Relaxed structures from a DFT study of the reaction O-H* + O-SiH(NMe2)2* → (O)2SiH(NMe2)* + HNMe2 (later ligand exchange; following O-H* + SiH(NMe2)3 → O-SiH(NMe2)2* + HNMe2; the grafted Si is bonded to one O of the surface) on hydroxylated monoclinic HfO2(001), with 7.6 bridging OH per nm²

They can include metastable forms, forms that only their symmetry keeps from distorting, and reference structures, such as a clean host or a free molecule. Many lattices were held, and may come from another functional. Learned potentials proposed many of the starting structures, and made any amorphous part.

A slab (4 C, 28 H, 32 Hf, 2 N, 72 O and 1 Si atoms), relaxed in r2SCAN+rVV10 with the first 36 atoms held:
139
Lattice="10.179 0 0 0 10.3684 0 0 0 27.5" pbc="T T F"
H 3.292 1.962 6
H 8.381 1.962 6.001
H 3.289 7.146 6
H 8.379 7.145 6
O 3.831 1.323 6.473
O 8.92 1.323 6.473
O 3.829 6.508 6.472
O 8.919 6.507 6.472
H 0.565 0.193 6.641
H 5.654 0.192 6.641
H 0.564 5.377 6.64
H 5.653 5.374 6.643
O 4.339 3.886 6.775
O 9.429 3.885 6.775
O 4.34 9.069 6.774
O 9.429 9.069 6.774
O 1.188 0.791 7.1
O 6.277 0.791 7.099
O 1.187 5.975 7.099
O 6.276 5.973 7.1
Hf 2.993 4.966 7.691
Hf 8.083 4.966 7.691
Hf 2.994 10.15 7.691
Hf 8.083 10.15 7.691
Hf 5.069 2.405 7.925
Hf 10.159 2.406 7.924
Hf 5.069 7.59 7.924
Hf 10.158 7.59 7.924
O 1.733 3.438 8.218
O 6.823 3.437 8.218
O 1.733 8.621 8.218
O 6.823 8.621 8.218
O 3.591 1.225 9.029
O 8.681 1.225 9.029
O 3.591 6.409 9.028
O 8.681 6.409 9.028
O 4.034 3.888 9.304
O 9.122 3.887 9.306
O 4.037 9.072 9.304
O 9.122 9.073 9.308
O 5.9 1.648 9.833
O 0.806 1.653 9.837
O 0.809 6.834 9.835
O 5.899 6.833 9.832
Hf 2.465 2.77 10.194
Hf 7.554 2.771 10.196
Hf 2.464 7.958 10.194
Hf 7.551 7.959 10.197
Hf 4.696 5.4 10.649
Hf 4.703 0.213 10.654
Hf 9.784 0.218 10.653
Hf 9.785 5.4 10.65
O 1.297 4.261 10.934
O 6.389 4.264 10.934
O 1.305 9.462 10.921
O 6.396 9.453 10.941
O 3.129 1.325 11.595
O 8.214 1.327 11.599
O 3.126 6.51 11.591
O 8.214 6.512 11.595
O 3.616 3.835 11.86
O 8.707 3.832 11.864
O 3.624 9.019 11.855
O 8.712 9.023 11.868
O 0.345 0.887 12.546
O 5.445 0.89 12.539
O 0.343 6.064 12.53
O 5.444 6.078 12.525
Hf 2.048 4.944 12.803
Hf 7.143 4.95 12.803
Hf 2.05 10.125 12.801
Hf 7.158 10.139 12.823
Hf 4.269 2.391 13.259
Hf 9.366 2.401 13.272
Hf 4.287 7.583 13.253
Hf 9.369 7.583 13.261
O 0.858 3.497 13.619
O 5.94 3.502 13.602
O 0.896 8.626 13.551
O 5.973 8.668 13.598
O 2.686 1.274 14.16
O 7.803 1.292 14.176
O 2.717 6.453 14.152
O 7.792 6.471 14.165
O 3.163 3.941 14.419
O 8.249 3.96 14.417
O 3.178 9.124 14.405
O 8.282 9.153 14.446
O 4.959 1.773 15.249
O 10.081 6.934 15.248
O 10.048 1.812 15.306
O 4.989 6.948 15.251
Hf 1.668 2.768 15.534
Hf 6.736 2.771 15.511
Hf 1.683 7.917 15.489
Hf 6.767 7.933 15.51
Hf 3.727 0.207 15.762
Hf 8.83 0.247 15.844
Hf 3.751 5.388 15.768
Hf 8.827 5.394 15.781
O 0.535 9.604 16.13
O 0.482 4.411 16.336
O 5.573 4.411 16.322
O 5.554 9.593 16.28
H 1.115 10.24 16.603
H 6.19 10.291 16.589
O 2.375 1.284 16.705
O 7.333 1.252 16.676
H 6.209 5.068 16.701
O 7.42 6.416 16.696
O 2.397 6.459 16.699
H 1.108 5.044 16.753
O 8.003 8.961 16.933
O 2.927 3.836 16.977
O 8.025 3.805 16.967
O 2.909 9.011 16.966
H 3.484 3.177 17.402
H 8.617 3.157 17.359
H 3.466 8.348 17.385
H 9.96 7.844 18.281
Si 8.783 8.74 18.343
N 9.382 0.033 18.561
H 1.249 9.818 18.628
H 7.487 0.911 18.91
H 0.939 1.14 19.031
H 6.136 9.37 19.009
C 0.557 0.121 19.138
H 5.754 7.64 19.058
C 8.482 0.89 19.351
H 8.866 1.918 19.354
C 6.334 8.441 19.549
N 7.752 8.132 19.554
H 7.488 6.043 19.758
H 9.107 6.645 20.167
C 8.04 6.875 20.221
H 0.548 10.234 20.208
H 8.422 0.549 20.394
H 5.954 8.55 20.573
H 7.759 6.927 21.281

A slab (4 C, 28 H, 32 Hf, 2 N, 72 O and 1 Si atoms), relaxed in r2SCAN+rVV10 with the first 36 atoms held:
139
Lattice="10.179 0 0 0 10.3684 0 0 0 27.5" pbc="T T F"
H 3.292 1.962 6
H 8.381 1.962 6.001
H 3.289 7.146 6
H 8.379 7.145 6
O 3.831 1.323 6.473
O 8.92 1.323 6.473
O 3.829 6.508 6.472
O 8.919 6.507 6.472
H 0.565 0.193 6.641
H 5.654 0.192 6.641
H 0.564 5.377 6.64
H 5.653 5.374 6.643
O 4.339 3.886 6.775
O 9.429 3.885 6.775
O 4.34 9.069 6.774
O 9.429 9.069 6.774
O 1.188 0.791 7.1
O 6.277 0.791 7.099
O 1.187 5.975 7.099
O 6.276 5.973 7.1
Hf 2.993 4.966 7.691
Hf 8.083 4.966 7.691
Hf 2.994 10.15 7.691
Hf 8.083 10.15 7.691
Hf 5.069 2.405 7.925
Hf 10.159 2.406 7.924
Hf 5.069 7.59 7.924
Hf 10.158 7.59 7.924
O 1.733 3.438 8.218
O 6.823 3.437 8.218
O 1.733 8.621 8.218
O 6.823 8.621 8.218
O 3.591 1.225 9.029
O 8.681 1.225 9.029
O 3.591 6.409 9.028
O 8.681 6.409 9.028
O 4.034 3.888 9.304
O 9.123 3.887 9.305
O 4.037 9.072 9.303
O 9.122 9.074 9.31
O 5.9 1.649 9.834
O 0.806 1.653 9.838
O 0.81 6.834 9.835
O 5.899 6.834 9.833
Hf 2.465 2.769 10.193
Hf 7.554 2.771 10.196
Hf 2.465 7.958 10.193
Hf 7.55 7.959 10.198
Hf 4.696 5.399 10.648
Hf 9.785 5.4 10.65
Hf 4.705 0.212 10.654
Hf 9.783 0.218 10.654
O 1.297 4.261 10.934
O 6.39 4.265 10.933
O 1.306 9.464 10.919
O 6.399 9.455 10.942
O 3.13 1.324 11.595
O 8.214 1.328 11.601
O 3.126 6.509 11.59
O 8.214 6.513 11.595
O 3.615 3.834 11.858
O 8.708 3.831 11.863
O 3.626 9.018 11.852
O 8.712 9.024 11.874
O 0.345 0.887 12.546
O 5.445 0.887 12.542
O 0.342 6.062 12.531
O 5.444 6.074 12.525
Hf 2.048 4.944 12.8
Hf 7.144 4.95 12.803
Hf 2.05 10.124 12.798
Hf 7.16 10.139 12.829
Hf 4.268 2.39 13.257
Hf 9.365 2.401 13.273
Hf 4.291 7.584 13.25
Hf 9.368 7.582 13.263
O 0.896 8.623 13.547
O 0.857 3.498 13.62
O 5.94 3.499 13.599
O 5.981 8.662 13.594
O 2.72 6.453 14.149
O 2.681 1.274 14.158
O 7.806 1.291 14.181
O 7.791 6.471 14.165
O 3.163 3.941 14.417
O 8.249 3.961 14.414
O 3.179 9.124 14.397
O 8.287 9.151 14.463
O 4.953 1.776 15.246
O 10.083 6.93 15.247
O 10.046 1.815 15.312
O 4.989 6.952 15.25
Hf 1.665 2.772 15.533
Hf 6.735 2.767 15.506
Hf 1.685 7.914 15.479
Hf 6.767 7.938 15.518
Hf 3.722 0.208 15.756
Hf 3.752 5.389 15.765
Hf 8.82 5.398 15.779
Hf 8.84 0.247 15.861
O 0.54 9.595 16.125
O 0.477 4.411 16.338
O 5.572 4.409 16.317
O 5.545 9.592 16.26
H 6.181 10.3 16.548
H 1.122 10.228 16.599
O 7.307 1.239 16.674
O 2.378 1.29 16.706
H 1.105 5.048 16.747
H 6.208 5.068 16.693
O 7.411 6.417 16.693
O 2.394 6.457 16.695
O 2.926 3.839 16.977
O 8.021 3.801 16.958
O 2.911 9.008 16.958
O 7.987 8.98 16.959
H 8.636 3.174 17.35
H 3.488 3.176 17.388
H 3.475 8.339 17.358
N 9.368 0.213 18.484
Si 8.423 9.057 18.522
H 1.025 9.492 18.578
H 6.133 0.313 18.78
H 1.18 0.866 18.786
H 7.829 1.636 18.806
H 9.336 7.961 18.907
C 0.555 0.001 19.02
H 9.479 2.214 19.122
C 8.797 1.358 19.216
H 5.073 9.353 19.278
C 5.981 9.915 19.543
N 7.135 9.037 19.629
H 0.527 10.236 20.111
H 8.693 1.139 20.288
H 6.084 7.343 20.333
H 5.799 0.048 20.503
H 7.835 7.315 20.606
C 6.957 7.962 20.587
H 6.802 8.361 21.599

A slab (4 C, 28 H, 32 Hf, 2 N, 72 O and 1 Si atoms), relaxed in r2SCAN+rVV10 with the first 36 atoms held:
139
Lattice="10.179 0 0 0 10.3684 0 0 0 27.5" pbc="T T F"
H 3.292 1.962 6
H 8.381 1.962 6.001
H 3.289 7.146 6
H 8.379 7.145 6
O 3.831 1.323 6.473
O 8.92 1.324 6.473
O 3.829 6.508 6.472
O 8.919 6.507 6.472
H 0.565 0.193 6.641
H 5.654 0.192 6.641
H 0.564 5.377 6.64
H 5.653 5.374 6.643
O 4.339 3.886 6.775
O 9.429 3.885 6.775
O 4.34 9.07 6.774
O 9.429 9.07 6.774
O 1.188 0.791 7.1
O 6.277 0.791 7.099
O 1.187 5.975 7.099
O 6.276 5.973 7.1
Hf 2.993 4.966 7.691
Hf 8.083 4.966 7.691
Hf 2.994 10.15 7.691
Hf 8.083 10.15 7.691
Hf 5.069 2.406 7.925
Hf 10.158 2.406 7.924
Hf 5.069 7.59 7.924
Hf 10.158 7.59 7.924
O 1.733 3.438 8.218
O 6.823 3.437 8.218
O 1.733 8.621 8.218
O 6.823 8.621 8.218
O 3.591 1.225 9.029
O 8.681 1.225 9.029
O 3.592 6.409 9.028
O 8.681 6.409 9.028
O 4.034 3.887 9.304
O 9.122 3.887 9.305
O 4.038 9.072 9.303
O 9.121 9.074 9.311
O 5.901 1.648 9.833
O 0.806 1.653 9.838
O 0.809 6.834 9.835
O 5.899 6.834 9.832
Hf 2.465 2.769 10.193
Hf 7.554 2.771 10.197
Hf 2.465 7.958 10.193
Hf 7.55 7.96 10.199
Hf 4.696 5.399 10.648
Hf 9.785 5.4 10.65
Hf 4.705 0.212 10.655
Hf 9.783 0.219 10.655
O 1.297 4.261 10.933
O 6.39 4.264 10.934
O 1.306 9.465 10.918
O 6.397 9.452 10.946
O 3.131 1.324 11.596
O 8.213 1.328 11.602
O 3.126 6.509 11.589
O 8.215 6.513 11.593
O 3.616 3.834 11.859
O 8.708 3.832 11.863
O 3.626 9.019 11.851
O 8.711 9.026 11.878
O 0.345 0.887 12.548
O 5.446 0.889 12.54
O 0.342 6.062 12.53
O 5.446 6.078 12.523
Hf 2.048 4.943 12.8
Hf 7.144 4.949 12.804
Hf 2.05 10.126 12.798
Hf 7.16 10.14 12.833
Hf 4.292 7.585 13.25
Hf 4.268 2.39 13.259
Hf 9.364 2.401 13.274
Hf 9.368 7.582 13.263
O 0.898 8.621 13.542
O 0.857 3.496 13.62
O 5.941 3.498 13.601
O 5.977 8.671 13.604
O 2.721 6.453 14.146
O 2.682 1.275 14.16
O 7.807 1.291 14.183
O 7.791 6.473 14.16
O 3.162 3.941 14.418
O 8.249 3.961 14.415
O 3.181 9.127 14.397
O 8.286 9.148 14.473
O 4.956 1.77 15.246
O 10.082 6.931 15.245
O 4.983 6.956 15.248
O 10.045 1.814 15.314
Hf 1.665 2.771 15.533
Hf 6.734 2.763 15.51
Hf 1.69 7.912 15.471
Hf 6.761 7.942 15.524
Hf 3.723 0.206 15.762
Hf 3.751 5.388 15.765
Hf 8.814 5.401 15.778
Hf 8.845 0.244 15.866
O 0.545 9.594 16.113
O 0.472 4.408 16.339
O 5.568 4.405 16.314
O 5.543 9.591 16.293
H 1.126 10.221 16.595
H 6.174 10.307 16.578
O 7.308 1.233 16.678
O 2.377 1.289 16.708
H 1.102 5.049 16.74
H 6.205 5.074 16.676
O 7.38 6.404 16.674
O 2.385 6.452 16.692
O 2.924 3.838 16.978
O 8.019 3.805 16.96
O 2.904 9.003 16.955
O 8.006 8.961 16.983
H 8.651 3.18 17.328
H 3.487 3.177 17.39
H 3.468 8.348 17.378
H 9.912 7.268 17.842
N 9.344 0.276 18.459
H 0.851 9.339 18.557
Si 8.171 9.289 18.565
H 1.226 0.684 18.724
H 7.932 1.812 18.81
H 9.226 5.968 18.846
H 9.646 2.305 18.942
C 9.655 6.982 18.867
C 0.5 10.277 18.985
C 8.921 1.507 19.15
H 6.955 9.792 19.241
H 0.411 6.944 19.444
N 8.709 7.927 19.422
H 0.469 10.168 20.078
H 8.901 1.37 20.241
H 7.87 6.617 20.84
C 8.309 7.622 20.78
H 7.561 8.339 21.128
H 9.163 7.658 21.472

A slab (4 C, 28 H, 32 Hf, 2 N, 72 O and 1 Si atoms), relaxed in r2SCAN+rVV10 with the first 36 atoms held:
139
Lattice="10.179 0 0 0 10.3684 0 0 0 27.5" pbc="T T F"
H 3.292 1.962 6
H 8.381 1.962 6.001
H 3.289 7.146 6
H 8.379 7.145 6
O 3.831 1.323 6.473
O 8.92 1.324 6.473
O 3.829 6.508 6.472
O 8.919 6.507 6.472
H 0.565 0.193 6.641
H 5.654 0.192 6.641
H 0.564 5.377 6.64
H 5.653 5.374 6.643
O 4.339 3.886 6.775
O 9.429 3.885 6.775
O 4.34 9.07 6.774
O 9.429 9.07 6.774
O 1.188 0.791 7.1
O 6.277 0.791 7.099
O 1.187 5.975 7.099
O 6.276 5.973 7.1
Hf 2.993 4.966 7.691
Hf 8.083 4.966 7.691
Hf 2.994 10.15 7.691
Hf 8.083 10.151 7.691
Hf 5.069 2.406 7.925
Hf 10.159 2.406 7.925
Hf 5.069 7.59 7.924
Hf 10.158 7.59 7.924
O 1.733 3.438 8.218
O 6.823 3.437 8.218
O 1.733 8.621 8.218
O 6.823 8.621 8.218
O 3.591 1.225 9.029
O 8.681 1.225 9.029
O 3.592 6.409 9.028
O 8.681 6.409 9.028
O 4.036 3.887 9.306
O 9.12 3.888 9.313
O 4.034 9.072 9.3
O 9.126 9.072 9.301
O 0.814 1.646 9.828
O 5.897 1.655 9.831
O 0.808 6.828 9.833
O 5.903 6.833 9.835
Hf 2.465 2.772 10.194
Hf 7.548 2.777 10.202
Hf 2.462 7.955 10.187
Hf 7.558 7.957 10.196
Hf 4.692 0.218 10.645
Hf 9.786 0.218 10.648
Hf 4.712 5.394 10.654
Hf 9.781 5.401 10.658
O 1.293 4.259 10.935
O 1.294 9.449 10.93
O 6.396 9.462 10.912
O 6.402 4.267 10.954
O 3.123 1.327 11.594
O 8.213 1.33 11.596
O 3.133 6.507 11.585
O 8.21 6.51 11.62
O 3.607 9.024 11.844
O 8.713 9.011 11.848
O 3.623 3.834 11.86
O 8.711 3.84 11.89
O 0.346 0.901 12.528
O 5.444 0.9 12.517
O 0.355 6.078 12.527
O 5.45 6.07 12.537
Hf 2.046 4.934 12.801
Hf 2.042 10.134 12.799
Hf 7.157 10.156 12.774
Hf 7.164 4.951 12.853
Hf 4.253 7.568 13.225
Hf 4.289 2.398 13.262
Hf 9.366 2.404 13.292
Hf 9.367 7.568 13.275
O 5.929 8.699 13.546
O 0.864 3.487 13.615
O 5.98 3.479 13.606
O 0.85 8.681 13.604
O 2.686 6.454 14.134
O 2.707 1.275 14.157
O 7.791 1.283 14.175
O 7.787 6.476 14.237
O 3.168 3.931 14.409
O 3.165 9.126 14.405
O 8.248 9.154 14.368
O 8.292 3.983 14.492
O 4.963 6.953 15.191
O 10.075 1.727 15.265
O 4.996 1.763 15.253
O 10.081 6.942 15.264
Hf 6.7 7.995 15.402
Hf 1.662 2.749 15.52
Hf 6.791 2.741 15.518
Hf 1.684 7.943 15.514
Hf 3.748 5.389 15.741
Hf 3.733 0.221 15.761
Hf 8.831 0.155 15.794
Hf 8.845 5.465 15.957
O 5.57 4.397 16.248
O 0.468 4.363 16.315
O 0.503 9.595 16.304
O 5.566 9.61 16.275
O 7.477 1.232 16.72
O 2.389 1.293 16.708
H 6.158 5.042 16.695
O 2.433 6.484 16.665
H 1.119 10.222 16.741
H 6.204 10.245 16.681
H 1.082 4.932 16.819
O 7.277 6.54 16.78
O 8.038 8.829 16.851
O 7.949 3.814 17
O 2.907 3.854 16.969
O 2.927 9.033 16.966
H 3.437 3.195 17.426
H 3.486 8.384 17.407
H 8.45 3.184 17.526
H 0.674 7.748 18.079
Si 7.967 7.706 18.122
N 9.252 6.361 18.207
H 4.641 6.928 18.161
H 5.807 5.656 18.581
H 1.143 6.126 18.628
C 0.364 6.891 18.678
C 5.426 6.632 18.886
H 7.832 4.987 19.011
N 6.485 7.602 19.023
H 8.68 8.59 19.115
C 8.813 5.395 19.243
H 9.533 4.569 19.303
H 5.21 9.254 19.396
H 0.275 7.245 19.712
H 4.915 6.493 19.847
C 6.075 8.732 19.838
H 6.891 9.451 19.924
H 8.771 5.884 20.225
H 5.787 8.412 20.849

A slab (4 C, 28 H, 32 Hf, 2 N, 72 O and 1 Si atoms), relaxed in r2SCAN+rVV10 with the first 36 atoms held:
139
Lattice="10.179 0 0 0 10.3684 0 0 0 27.5" pbc="T T F"
H 3.292 1.962 6
H 8.381 1.962 6.001
H 3.289 7.146 6
H 8.379 7.145 6
O 3.831 1.323 6.473
O 8.92 1.323 6.473
O 3.829 6.508 6.472
O 8.919 6.507 6.472
H 0.565 0.193 6.641
H 5.654 0.192 6.641
H 0.564 5.377 6.64
H 5.653 5.374 6.643
O 4.339 3.886 6.775
O 9.429 3.885 6.775
O 4.34 9.069 6.774
O 9.429 9.069 6.774
O 1.188 0.791 7.1
O 6.277 0.791 7.099
O 1.187 5.975 7.099
O 6.276 5.973 7.1
Hf 2.993 4.966 7.691
Hf 8.083 4.966 7.691
Hf 2.994 10.15 7.691
Hf 8.083 10.15 7.691
Hf 5.069 2.405 7.925
Hf 10.159 2.406 7.924
Hf 5.069 7.59 7.924
Hf 10.158 7.59 7.924
O 1.733 3.438 8.218
O 6.823 3.437 8.218
O 1.733 8.621 8.218
O 6.823 8.621 8.218
O 3.591 1.225 9.029
O 8.681 1.225 9.029
O 3.591 6.409 9.028
O 8.681 6.409 9.028
O 4.034 3.887 9.304
O 9.122 3.887 9.305
O 4.037 9.072 9.303
O 9.121 9.074 9.311
O 5.901 1.648 9.833
O 0.806 1.653 9.838
O 0.809 6.835 9.834
O 5.899 6.834 9.832
Hf 2.465 2.769 10.193
Hf 7.553 2.772 10.197
Hf 2.464 7.959 10.193
Hf 7.549 7.96 10.199
Hf 4.696 5.4 10.648
Hf 9.785 5.401 10.649
Hf 4.705 0.213 10.655
Hf 9.783 0.219 10.655
O 1.297 4.261 10.933
O 6.389 4.265 10.934
O 1.306 9.466 10.918
O 6.396 9.452 10.947
O 3.131 1.325 11.596
O 8.213 1.328 11.602
O 3.126 6.51 11.589
O 8.214 6.514 11.594
O 3.616 3.835 11.859
O 8.707 3.832 11.864
O 3.626 9.02 11.852
O 8.71 9.027 11.877
O 0.345 0.888 12.547
O 5.446 0.89 12.54
O 0.342 6.063 12.529
O 5.446 6.079 12.523
Hf 2.048 4.944 12.799
Hf 7.144 4.951 12.803
Hf 2.05 10.126 12.798
Hf 7.16 10.142 12.833
Hf 4.268 2.39 13.258
Hf 9.364 2.402 13.273
Hf 4.293 7.585 13.25
Hf 9.367 7.582 13.262
O 0.899 8.621 13.541
O 0.858 3.497 13.619
O 5.941 3.5 13.601
O 5.977 8.672 13.605
O 2.721 6.453 14.146
O 2.681 1.276 14.16
O 7.807 1.293 14.182
O 7.79 6.475 14.161
O 3.163 3.942 14.418
O 8.249 3.963 14.415
O 3.181 9.128 14.398
O 8.286 9.15 14.474
O 4.956 1.771 15.245
O 10.083 6.931 15.242
O 4.983 6.957 15.249
O 10.045 1.815 15.313
Hf 1.665 2.772 15.532
Hf 6.734 2.764 15.509
Hf 1.69 7.913 15.47
Hf 6.761 7.943 15.524
Hf 3.723 0.207 15.762
Hf 3.751 5.389 15.765
Hf 8.814 5.402 15.778
Hf 8.844 0.247 15.866
O 0.543 9.595 16.11
O 0.472 4.409 16.338
O 5.567 4.407 16.315
O 5.543 9.592 16.294
H 1.125 10.223 16.592
H 6.174 10.307 16.581
O 7.305 1.234 16.677
O 2.377 1.289 16.707
H 1.102 5.048 16.741
H 6.204 5.075 16.679
O 7.381 6.405 16.675
O 2.385 6.453 16.692
O 2.923 3.839 16.978
O 8.018 3.806 16.959
O 2.903 9.004 16.955
O 8.007 8.963 16.985
H 8.65 3.18 17.327
H 3.486 3.179 17.392
H 3.467 8.349 17.378
H 9.918 7.273 17.803
N 9.346 0.286 18.453
H 0.868 9.368 18.548
Si 8.189 9.286 18.566
H 1.223 0.716 18.716
H 7.921 1.811 18.804
H 9.276 5.97 18.834
C 9.694 6.989 18.835
H 9.63 2.317 18.937
C 0.507 10.301 18.976
C 8.912 1.513 19.144
H 6.976 9.774 19.259
H 0.466 6.966 19.386
N 8.752 7.927 19.411
H 0.478 10.19 20.069
H 8.894 1.376 20.235
C 8.398 7.629 20.783
H 7.971 6.62 20.865
H 7.654 8.341 21.148
H 9.273 7.679 21.447

A slab (4 C, 28 H, 32 Hf, 2 N, 72 O and 1 Si atoms), relaxed in r2SCAN+rVV10 with the first 36 atoms held:
139
Lattice="10.179 0 0 0 10.3684 0 0 0 27.5" pbc="T T F"
H 3.292 1.962 6
H 8.381 1.962 6.001
H 3.289 7.146 6
H 8.379 7.145 6
O 3.831 1.323 6.473
O 8.92 1.324 6.473
O 3.829 6.508 6.472
O 8.919 6.507 6.472
H 0.565 0.193 6.641
H 5.654 0.192 6.641
H 0.564 5.377 6.64
H 5.653 5.374 6.643
O 4.339 3.886 6.775
O 9.429 3.885 6.775
O 4.34 9.07 6.774
O 9.429 9.07 6.774
O 1.188 0.791 7.1
O 6.277 0.791 7.099
O 1.187 5.975 7.099
O 6.276 5.973 7.1
Hf 2.993 4.966 7.691
Hf 8.083 4.966 7.691
Hf 2.994 10.15 7.691
Hf 8.083 10.15 7.691
Hf 5.069 2.406 7.925
Hf 10.158 2.406 7.924
Hf 5.069 7.59 7.924
Hf 10.158 7.59 7.924
O 1.733 3.438 8.218
O 6.823 3.437 8.218
O 1.733 8.621 8.218
O 6.823 8.621 8.218
O 3.591 1.225 9.029
O 8.681 1.225 9.029
O 3.592 6.409 9.028
O 8.681 6.409 9.028
O 4.034 3.887 9.305
O 9.122 3.887 9.306
O 4.038 9.072 9.303
O 9.121 9.074 9.31
O 5.901 1.648 9.834
O 0.806 1.653 9.838
O 0.809 6.834 9.835
O 5.899 6.834 9.834
Hf 2.465 2.769 10.193
Hf 7.554 2.771 10.197
Hf 2.465 7.958 10.193
Hf 7.55 7.96 10.199
Hf 4.696 5.399 10.648
Hf 9.785 5.4 10.649
Hf 4.705 0.212 10.654
Hf 9.783 0.219 10.654
O 1.297 4.26 10.933
O 6.389 4.264 10.935
O 1.307 9.466 10.917
O 6.396 9.452 10.946
O 3.13 1.324 11.595
O 8.213 1.328 11.601
O 3.127 6.509 11.589
O 8.214 6.512 11.594
O 3.616 3.834 11.859
O 8.708 3.832 11.864
O 3.625 9.018 11.85
O 8.711 9.026 11.875
O 0.344 0.886 12.548
O 5.446 0.888 12.541
O 0.342 6.061 12.53
O 5.445 6.077 12.525
Hf 2.048 4.942 12.8
Hf 7.144 4.949 12.804
Hf 2.05 10.126 12.797
Hf 7.16 10.14 12.832
Hf 4.292 7.584 13.249
Hf 4.268 2.389 13.259
Hf 9.364 2.401 13.273
Hf 9.367 7.581 13.261
O 0.899 8.621 13.54
O 0.858 3.495 13.619
O 5.941 3.498 13.602
O 5.975 8.671 13.603
O 2.721 6.453 14.145
O 2.681 1.275 14.16
O 7.807 1.292 14.181
O 7.79 6.474 14.16
O 3.162 3.941 14.418
O 8.249 3.962 14.416
O 3.181 9.127 14.395
O 8.286 9.149 14.467
O 4.955 1.771 15.246
O 10.082 6.931 15.242
O 4.981 6.956 15.249
O 10.045 1.815 15.314
Hf 1.665 2.772 15.533
Hf 6.734 2.764 15.51
Hf 1.69 7.912 15.468
Hf 6.76 7.941 15.521
Hf 3.722 0.207 15.761
Hf 3.751 5.388 15.765
Hf 8.814 5.402 15.78
Hf 8.843 0.244 15.861
O 0.544 9.595 16.108
O 0.472 4.409 16.337
O 5.567 4.406 16.317
O 5.542 9.591 16.292
H 1.125 10.223 16.59
H 6.174 10.307 16.576
O 7.308 1.233 16.675
O 2.376 1.288 16.707
H 1.103 5.05 16.737
H 6.205 5.077 16.677
O 7.378 6.404 16.675
O 2.384 6.451 16.691
O 2.923 3.839 16.978
O 8.02 3.805 16.961
O 2.902 9.002 16.952
O 8.005 8.961 16.973
H 8.653 3.178 17.323
H 3.487 3.177 17.388
H 3.468 8.348 17.373
H 9.98 7.304 17.816
N 9.344 0.264 18.457
H 0.865 9.347 18.555
Si 8.184 9.267 18.558
H 1.221 0.695 18.713
H 9.266 5.965 18.748
H 7.917 1.787 18.807
C 9.697 6.977 18.821
H 9.625 2.295 18.944
C 0.505 10.282 18.979
C 8.907 1.49 19.149
H 6.967 9.747 19.249
H 0.439 6.91 19.418
N 8.74 7.899 19.393
H 0.478 10.177 20.073
H 8.887 1.351 20.24
H 7.806 6.509 20.669
C 8.266 7.507 20.704
H 7.515 8.213 21.067
H 9.085 7.474 21.437
